First-principles data

When the YInSn(11-20) surface in P3m1, #156 (11.4 Å film) is calculated with HSE06 (remark: doubtful: it includes the strain energy of another functional's geometry), the γ<sub>surf</sub> is 0.5 J/m2.
When Ti<sub>3</sub>CoRu<sub>2</sub>Si<sub>3</sub> in Amm2, #38 is calculated with SevenNet-0 (machine-learned potential), the cell volume per atom is 14 Å^3/atom.
We ran HISS on ScTi<sub>15</sub>Ni<sub>8</sub> in R-3m, #166 and found that its D(E) averaged from about 0.4 eV below to about 0.4 eV above E<sub>F</sub> is 0.482 states/eV per atom.
When SrMgAuAg in R3m is calculated with HSE06 (remark: doubtful: it includes the strain energy of another functional's geometry), the enthalpy of formation is -0.4 eV per atom.
When AlB<sub>5</sub>N<sub>6</sub> in C2, #5 is calculated with HSE06, the calculated E<sub>g</sub> is 5.0 eV.
We ran MACE-MPA-0 (machine-learned potential) on the Zr<sub>2</sub>PtGe(100) surface in P2<sub>1</sub>/m, #11 (10.2 Å film) and found that its γ<sub>surf</sub> is 1.6 J/m2.
We ran r2SCAN on Rh<sub>2</sub>Pt<sub>7</sub> in P-31m, #162 and found that its enthalpy of formation is 0.0 eV per atom.
When Ca<sub>4</sub>Ag<sub>4</sub>Bi<sub>3</sub>Sb in Pm, #6 is calculated with SevenNet-l3i5 (machine-learned potential), the cell volume per atom is 27 Å^3/atom.
We ran PBEsol on Ni<sub>2</sub>AuCu in I-4m2, #119 and found that its lowest ω<sub>opt</sub>(Γ) (< 0 if imaginary) is 134.2 1/cm.
When TiCu<sub>5</sub>Ag<sub>3</sub> in Imm2, #44 is calculated with r2SCAN, the D(E) averaged from about 0.4 eV below to about 0.4 eV above E<sub>F</sub> is 0.638 states/eV per atom.
When WRu3CoSi5 in P4mm is calculated with r2SCAN, the D(E) averaged from about 0.2 eV below to about 0.2 eV above E<sub>F</sub> is 0.455 states/eV per atom.
We ran PBEsol on CeAu4Zn2(100) surface in I4/mmm, #139 (3.5 Å film) and found that its γ<sub>surf</sub> is 1.4 J/m2.
We ran HSE06 on the (100) surface of Au5Ag4 in I4/mmm (17.3 Å film) and found that its workfunction is 4.6 eV.
We ran PBEsol on a S-on-P substitution (site 3 of 6) in In<sub>3</sub>Ga<sub>4</sub>P<sub>6</sub>As in Imm2, #44 (1 in 12) and found that its substitution energy is 0.3 eV.
We ran HSE06 on the Mn<sub>3</sub>Zn<sub>2</sub>Ga<sub>2</sub>(100) surface in C2/m, #12 (4.5 Å film) (remark: doubtful) and found that its degree of spin polarisation around E<sub>F</sub> is -36.11 %.
When a Te-on-Br substitution in potassium bromoplatinite (K<sub>2</sub>PtBr<sub>4</sub>) in P4/mmm, #123 (1 in 16) is calculated with r²SCANh (remark: doubtful: the result may have an error that comes from the set-up or the analysis), the largest local magnetic moment (spin contribution) is 0.352 μB.
When a neutral Se vacancy (next to 1 Cd and 3 Mg) in Mg2Cd2Se3Te in Cm (32-atom cell) is calculated with HSE06, the mean outward relaxation of the nearest neighbours around the defect is -0.150 Å and the maximum host-atom displacement Δr<sub>max</sub> is 0.931 Å.
When a neutral V-on-Al antisite in V2AlC MAX phase in P63/mmc (32-atom cell, from the pure elements) is calculated with PBEsol, the E<sub>form</sub> is 1.1 eV.
When a Hf-on-Ba substitution (20-fold site) in BaPt<sub>3</sub> in C2/m, #12 (1 in 9) is calculated with r2SCAN, the D(E) averaged from about 0.4 eV below to about 0.4 eV above E<sub>F</sub> is 0.565 states/eV per atom.
When the Fe<sub>2</sub>Ni<sub>7</sub>(0001) surface in P-31m, #162 (6.0 Å film) is calculated with EAM (force field), the γ<sub>surf</sub> is 1.7 J/m2.
When the Pb<sub>4</sub>SnSSe<sub>4</sub>(110) surface in I4/m, #87 (13.5 Å film) is calculated with PET-MAD-S 1.6 (machine-learned potential), the γ<sub>surf</sub> is 0.3 J/m2.
We ran PBEsol on a Cd-on-Al substitution (7-fold site) in SrZn<sub>2</sub>Al<sub>5</sub> in Immm, #71 (1 in 20) and found that its substitution energy is 0.0 eV.
When the UHg<sub>2</sub>(11-20) surface in P6/mmm, #191 (10.1 Å film) is calculated with MS-B86bl, the magnetization M is 1.1 Bohr magnetons per atom.
When Ru<sub>2</sub>CoAl<sub>2</sub> in I4/mmm, #139 is calculated with HSE06, the calculated E<sub>g</sub> is 0.0 eV.
When a (11-20) slab of caesium nickel bromide (CsNiBr<sub>3</sub>) in P6<sub>3</sub>/mmc, #194 (11.1 Å film) is calculated with LDA, the magnetization M is 0.4 Bohr magnetons per atom.
When MgGa<sub>12</sub> in Im-3, #204 is calculated with PET-OMat-S (machine-learned potential), the enthalpy of formation is 0.0 eV per atom.
When the (001) surface of TiV5W6 in Immm (13.0 Å film) is calculated with r²SCAN+SOC, the D(E) averaged from about 0.2 eV below to about 0.2 eV above E<sub>F</sub> is 0.993 states/eV per atom.
When Ti6Bi2N in P-3m1 is calculated with r2SCAN, the calculated E<sub>g</sub> is 0.0 eV.
We ran HSE06 on the (110) surface of CaYS2 in P4/mmm (8.3 Å film) (remark: doubtful) and found that its workfunction is 1.9 eV.
When a neutral missing Ga atom (site 4 of 5) in Ga<sub>7</sub>AlAs<sub>2</sub>Sb<sub>6</sub> in Cm, #8 (32-atom cell, from the pure elements) is calculated with r2SCAN (remark: doubtful), the E<sub>form</sub> is 2.3 eV.
When an Y-on-Sr substitution (12-fold site) in strontium pyrotantalate (Sr<sub>2</sub>Ta<sub>2</sub>O<sub>7</sub>) in Cmcm, #63 (1 in 8) is calculated with HSE06, the substitution energy is 0.9 eV.
When a neutral La-on-In antisite in La3Rh2In3 in P31m (24-atom cell, from the pure elements) is calculated with HSE06 (remark: doubtful: it includes the strain energy of another functional's geometry), the E<sub>form</sub> is 0.7 eV.